the reaction Ru(CH2CHCHCH2)(CO)3* + O* → Ru(CH2CHCHCH2)(CO)2* + CO2* on Ru(0001) precovered with 10.1 O per nm², 1.59 nm² cell; harmonic transition-state theory on optB88-vdW//rev-vdW-DF2 (remark: the same calculation in rev-vdW-DF2 missed its lab check on clean surfaces' barriers; a ligand is bound by another atom than usual; the barrier may be too high, as the path starts above the reactants' lowest state; the barrier may be too low, as DFT didn't follow the whole path; a lower path may have been missed; may be too fast, as any rise to the separated fragments isn't counted); log10 of the forward rate constant in s⁻¹ (200 °C, per site at unit coverages): -2.5; log10 of the forward rate constant in s⁻¹ (300 °C, per site at unit coverages): 0.7; log10 of the forward rate constant in s⁻¹ (400 °C, per site at unit coverages): 2.9
reaction Ir(MeCp)(cod)* + O* → Ir(cyclo[C(CH2)CHCHCHCH])(cod)* + OH* on Ir(100), cod: 1,5-cyclooctadiene; harmonic transition-state theory on optB88-vdW//rev-vdW-DF2 (remark: the same calculation in rev-vdW-DF2 missed its lab check on barriers); log10 of the forward rate constant in s⁻¹ (200 °C, per site at unit coverages): 8.5; log10 of the forward rate constant in s⁻¹ (300 °C, per site at unit coverages): 9.1; log10 of the forward rate constant in s⁻¹ (400 °C, per site at unit coverages): 9.6
reaction Rh(MeCp)* + O* → Rh(cyclo[C(CH2)CHCHCHCH])* + OH* on Rh(100); harmonic transition-state theory on RPBE//rev-vdW-DF2 (remark: a ligand is bound by another atom than usual; an adsorbate's ring lies on the surface, and has nearly left its metal; the barrier may be far too high, as the path may not begin at the reactant's lowest pose); log10 of the forward rate constant in s⁻¹ (200 °C, per site at unit coverages): 3.2; log10 of the forward rate constant in s⁻¹ (300 °C, per site at unit coverages): 4.8; log10 of the forward rate constant in s⁻¹ (400 °C, per site at unit coverages): 6.0
reaction Mo(PhEt)* → Mo* + PhEt* on Mo(110), PhEt: ethylbenzene; harmonic transition-state theory on rev-vdW-DF2 (remark: this method missed its lab check on barriers; an adsorbate's ring lies on the surface, and has nearly left its metal); log10 of the forward rate constant in s⁻¹ (200 °C): 8.1; log10 of the forward rate constant in s⁻¹ (300 °C): 8.9; log10 of the forward rate constant in s⁻¹ (400 °C): 9.5